Calculated properties

DFT-HSE06 gives a pair made of Si-site Zr and an O vacancy defect in α-quartz SiO2 (P3_221, no. 154) (total spin moment of 0 μB in the 0 charge state and 1 μB in the -1 charge state) a configuration coordinate displacement ΔQ for the 0/-1 transition of 2.23 amu^½ Å and a largest single-atom relaxation between charge states 0 and -1 of 0.19 Å.
PBEsol on HSE06 geometries gives Sc on Mg's site next to a vacancy of Mg in MgO (Fm-3m) (charge +2, spin 3/2, about C2v symmetry, nucleus: Mg with 6 O at 2.01 to 2.24 Å, 2.24 Å from the atom with the most spin, mean of 2 alike) (remark: the isotropic part lacks core polarization) an isotropic part of the ²⁵Mg hyperfine tensor of 0.95 MHz and an axial component b of the ²⁵Mg hyperfine tensor (A∥ = A_iso + 2b) of -0.17 MHz.
ωB97M-V/SMD//B3LYP-D4 predicts that the aqueous cleavage of the Ti-O bond of Ti(OH)3-OTi(OH)3 (a cluster model of TiO2) by H2O2 (keeping its O-O bond) (3 further explicit waters, etchant at 1 mol/L, a path on which the metal first binds the new group) (remark: this method missed its lab check; includes the metal's uptake of water; the metal may hold too few waters; forms with a further bridge, which can be much lower, were left out) has a free energy of the pre-reaction complex with respect to the isolated reactants at 25 °C of 2.0 kJ mol⁻¹, a G(TS1) − G(separated reactants) for Ti–O formation at 25 °C of 3.8 kJ mol⁻¹, a Gibbs free energy of the first intermediate (bond intact, new non-water ligand on the metal) relative to the separated reactants at 25 °C of -0.4 kJ mol⁻¹, a Gibbs free energy of the second transition state (H transfer) relative to the separated reactants at 25 °C of 6.5 kJ mol⁻¹, a relative Gibbs energy ΔG of INT2 (bond uncleaved, incoming non-water group bound to the metal, 25 °C, separated reactants as zero) of -17.7 kJ mol⁻¹ and a relative Gibbs energy of the third transition state (hydrogen transfer, 25 °C, separated reactants = 0) of -17.2 kJ mol⁻¹.
PBEsol on r2SCAN geometries predicts that Sc diffusion via vacancies in AuAl2 (Fm-3m, no. 225) (substitutional on the Al site, paired with V_Al) (remark: not checked against measurements; activation energies built on it missed their lab check) has a migration barrier in all three dimensions of 0.96 eV and an E_saddle,max (solute hops) − E_min (solute–vacancy pair) of 0.42 eV.
HSE06 ΔSCF predicts that an N atom (bonded to 3 Si at 1.70 to 1.85 Å; 1.9 Å from the defect's centre; 3.6 Å into the amorphous Si3N4 from the interface at the N face (000-1) of GaN) at a Si dangling bond (backed by three N) (charge -1; 5.2 Å into the amorphous Si3N4 from the interface at the N face (000-1) of GaN) in a stack of Si3N4 on the polar faces of GaN (remark: atoms' shifts narrowly missed their lab check; one small model of the interface; includes this model's interface dipole) has a N 1s binding energy minus its average over interior sites of the GaN without the defect of -1.37 eV.
TASK gives N substituting for O, with H added, near the a-Al2O3/a-InGaZn4O7 interface (2.2 angstroms inside the InGaZn4O7 (amorphous) from interface 1) (remark: one site in one model; a metastable level in HSE06; the glass itself may hold the carrier; the passivant doesn't stay bonded at the defect; its depth differs with its charge; the same calculation in HSE06 missed its lab check) a Fermi level above the amorphous InGaZn4O7 VBM at which charge states +1 and 0 have equal formation energy of 0.38 eV.
r2SCAN+rVV10//rev-vdW-DF2 predicts that the elementary step HfNI3* + H* → HfNI2* + HI* on Hf/N-terminated HfN(100) (remark: the same calculation in rev-vdW-DF2 missed its lab check; freeing the products takes more than this barrier; a much lower path may exist; the path's real top is probably higher; only an estimate, as no saddle converged; a reactant or product has no intact minimum) has an activation barrier with respect to the separately adsorbed reactants of 2.78 eV.
r2SCAN+rVV10 predicts that the reaction Al-O + H2 → Al-H + H-O of one molecule with one Al-O bond in non-crystalline HfAl2O5 (scission of a representative 1.82 Å bond, with 5 O around the attacked aluminum and 3 Al around the leaving oxygen, whose other bonds lie 98° and 132° from it) (remark: a learned potential made the glass; other bonds change too) has a zero-point contribution to the precursor-state energy (referenced to the gas-phase molecule and pristine glass) of 0.22 eV.
r2SCAN-D4/SMD//B3LYP-D4 gives the aqueous-phase reaction Si(OH)3-Si(SiH3)2GeH3 + OH⁻ (Si–Si cleavage, SiGe cluster model) (plus 3 explicit H2O, etchant conc. 1 M, proceeding associatively) (remark: this method missed its lab check; in ωB97M-V/SMD it lies below a neighboring minimum, so is no barrier from that side) a Gibbs free energy of TS2 (Si–Si bond cleavage) relative to the separated reactants at 25 °C of 5.8 kJ mol⁻¹.
transition-state theory on ωB97M-V//r2SCAN+rVV10 gives the reaction Ge2H6(g) + H* → GeH3* + GeH4(g) (exchange with a surface group; the molecule's Ge atom gives one of its own H atoms to the leaving group, and takes the surface's) at a surface Si atom that is rebonded to a step on H-covered Si(001)-2×1 with rebonded SB steps (4.73 nm² cell) (remark: not checked against measurements) a log10 of the reaction rate per free site in s⁻¹ from the gas at 1 Torr and 400 °C of -6.0, a log10 of the reaction rate per free site in s⁻¹ from the gas at 1 Torr and 600 °C of -3.7, a log10 of the reaction rate per free site in s⁻¹ from the gas at 1 Torr and 800 °C of -2.3, a log10 of the reaction rate per free site in s⁻¹ from the gas at 1 Torr and 1000 °C of -1.3, a log10 k (s⁻¹) for barrier crossing from the adsorbed state, 400 °C of 1.1 and a log10 k (s⁻¹) for barrier crossing from the adsorbed state, 600 °C of 3.9.
HISS predicts that a near-interfacial V_Ge center in an Al2O3-on-Ge(001) stack (upper Ge(001)/Al2O3 interface 1, 7.6 Å into the Ge, site with 4 Ge bonding partners, EF at the VBM of Ge, against Ge) (remark: one site in one model; a nearby site is lower; a lower state of another sort isn't counted; not converged with the cell's size; not checked against measurements) has a defect formation energy in charge state -3 of 4.81 eV.
r2SCAN+rVV10 gives the etch step F2(g) → F (on 1 O) + F (on 1 W) (F2 breaking its F-F bond) on adsorbate-free m-WO3(001) (1.08 nm² slab cell) (remark: not checked against measurements) an initial-state adsorption energy E_ads (negative values indicate binding) of -0.32 eV and a reaction energy relative to the separated reactants of -1.56 eV.
transition-state theory on RPBE with PBEsol's prefactor gives a single Pt adatom at a close-packed step of Nb(110) (remark: the same calculation in r2SCAN+rVV10 missed its lab check on barriers; the slab's magnetism may be an artefact) a per-path rate constant for interlayer hopping down the step at 25 °C of 0.00057 s⁻¹, a per-path rate constant for interlayer hopping down the step at 100 °C of 0.68 s⁻¹, a per-path rate constant for interlayer hopping down the step at 250 °C of 2200 s⁻¹ and a per-path rate constant for interlayer hopping down the step at 400 °C of 190000 s⁻¹.
DFT-r2SCAN predicts that the nitrogen-vacancy–fluorine complex near the interface of Si3N4-capped polar Al0.25Ga0.75N (d = 1.2 Å into a-Si3N4 from the metal-polar (0001) Al0.25Ga0.75N interface (#1)) (remark: one site in one model; a metastable level in HSE06; the same calculation in HSE06 missed its lab check) has a (+2/+1) charge transition level above the VBM of Al0.25Ga0.75N of 2.16 eV and a (+1/0) charge transition level above the VBM of Al0.25Ga0.75N of 1.65 eV.
DFT-HSE06 predicts that a pair made of O-site F and O-site F in rutile TiO2 (charge 0, spin 1, about C2 symmetry, nucleus: Ti with 6 O at 1.87 to 2.03 Å, 2.87 Å from the atom with the most spin, mean of 2 alike) (remark: not checked against measurements) has a ⁴⁷Ti quadrupolar coupling constant of 21.5 MHz and an EFG asymmetry (Vxx − Vyy)/Vzz of 0.23.
optB88-vdW//rev-vdW-DF2 gives H adsorbed at the Ni termination of δ-Ni2Si(100) (b < a < c axis convention) in the presence of 5.7 pre-adsorbed SiCl per nm² (slab cell with a surface area of 1.05 nm²) (remark: the same calculation in rev-vdW-DF2 missed its lab check on clean surfaces) an energy of formation from H2(g) of -0.19 eV and an adsorption energy penalty vs. the clean surface (positive = weaker binding) of 0.02 eV.
r2SCAN+rVV10//rev-vdW-DF2 gives CF3C(O)CCOH(ads) → CF3C(O)CCO(ads) + H(ads) on the Rh(100) surface (remark: the same calculation in rev-vdW-DF2 missed its lab check) an activation barrier relative to the adsorbed reactant of 1.29 eV and a transition-state level on the energy profile, with the gas-phase reactant as zero of -3.86 eV.
RPBE on r2SCAN geometries gives Cu on Ta's site in amorphous Ta39Al14N47 (mean over sites) (remark: not checked against measurements; a learned potential made the glass; some hops differ from the host atom's; sites were chosen for an easy hop of the host's atom) an impurity–vacancy binding energy with a neighboring V_Ta (positive values mean attraction) of -0.45 eV and a vacancy-hop activation energy relative to Ta self-diffusion (migration barrier difference minus binding energy) of -0.70 eV.
DFT-PBEsol predicts that InAs (F-43m, no. 216) (under uniaxial tension along [210], all other stress components relaxed) (remark: not checked against measurements) has an ε_eng at peak tensile stress of 20 %.
DFT-r2SCAN gives a near-interface Ga-O bond (regular, non-defective) in SiO2 on polar-face GaN (0.0 Å into the GaN from interface 1, the Ga face, (0001), of GaN against SiO2, total charge 0, reaction: among the atoms of Ga-O + HF, a step that breaks Ga-O, Ga-F and O-H and forms Ga-F, Ga-O and O-H) (remark: one path at one site in one model; a more direct path may be much lower; may include a change elsewhere in the stack; not checked against measurements) a transition-state energy relative to the isolated neutral site and gas-phase HF of -0.64 eV.
DD-r2SCAN + one-dimensional multiphonon theory with HSE06 coupling gives a pair made of Ga-site Ca and an O vacancy defect in monoclinic Ga2O3 (CN(O site) = 3 Ga at 1.91 Å on average, CN(Ga site) = 6 O at 2.00 Å on average, total moment 0 μ_B in the +1 charge state and 1 μ_B in the 0 charge state) (remark: one charge is never the lowest (negative U); one vibration describes it poorly; from an extrapolated curve; other routes probably dominate; such values missed their lab check badly, and real capture can be far faster) a direct non-radiative multiphonon capture cross-section for electrons at 300 K, defect initially in charge state +1 of 5.7e-15 cm².
DFT-r2SCAN predicts that Si-doped α-Ga2O3 (R-3c) with 3.12% of the Ga sites substituted (1.3×10²¹ cm⁻³) (periodic dopants in the neutral charge state, lattice vectors of the r2SCAN-relaxed undoped host, spin-orbit effects omitted) (remark: not checked against measurements) has a Fermi level relative to the conduction band minimum in the rigid-band model of the undoped host with the same number of electrons of 1.280 eV and a density of states at EF with the host bands unperturbed and EF shifted to give the same electron concentration of 2e+21 per eV per cm³.
DFT-r2SCAN predicts that a regular Si-Si bond with added 2 H near the interface of SiO2 on relaxed Si0.25Ge0.75(001) (0.7 angstroms inside the Si0.25Ge0.75 from interface 2) (remark: one site in one model; one charge is only metastable; the passivant doesn't stay bonded at the defect; the defect moves or rebonds away from this site; the same calculation in HSE06 missed its lab check) has a (+2/+1) charge transition level above the VBM of Si0.25Ge0.75 of -0.47 eV and a (+1/0) charge transition level above the VBM of Si0.25Ge0.75 of -2.81 eV.
BEEF-vdW on rev-vdW-DF2 geometries gives an ordered monolayer of the phosphonic acid C12H27O3P (R-PO(OH)2 → RPO3H* + H*, R = dodecyl, H* on a surface anion) on α-Al2O3 (surface orientation (1-102), no adsorbates) (grafting density 4.11 molecules/nm², 1 per simulation cell) (remark: this kind of calculation missed its lab check; such changes were mostly too negative) a ΔWF upon coating (vacuum-level offset, band bending not included) of -1.05 eV.